DFT-HSE06 predicts that TlSr2RuO6 [P2_1/c, #14] has a calculated lowest direct bandgap of 2.12 eV.
DFT-r2SCAN gives AlIr2O6 [Cmmm] a bulk modulus K of 266 GPa.
RPBE gives long-period superstructure epsilon-Cu3Sn(010) surface (remark: on (010), next to Cu and Sn) a RPBE energy barrier for dissociative chemisorption of O2(g) of 0.05 eV and a DFT-RPBE energy of side-by-side O2 dissociation products of -2.29 eV.
DFT-r2SCAN predicts that lithium hexatitanate [C2/m, #12] has a heat of formation of -3.2 eV per atom.
DFT-r2SCAN gives CsSc3O5 [P-6m2] a density of 4.57 g/cm3, an energy relative to competing phases of 136 meV atom⁻¹ and a cohesive energy (E_coh) of 6.31 eV per atom.
r2SCAN+U+rVV10 gives Tm3Fe5O12 [Ia-3d] (remark: 4f moments left out) a max. atomic moment of 3.96 μ_B, a magnetisation μ_0M of 0.25 T and a magnetic energy difference ΔE = E_other − E_FM (lowest-energy other order) of -194 meV per magnetic atom. In the lab, it shows a saturation magnetisation of 0.138 T (garnet, 298 K).
DFT-r2SCAN predicts that HfAuGa [P63mc] has a net magnetization of 0.0 μB per atom.
DFT-r2SCAN predicts that GaGe31 [I-43m, #217] (no spin) has a density of 5.27 g/cm3, a cohesive energy (E_coh) of 3.84 eV per atom and a DOS at E_F of 0.104 per eV per atom.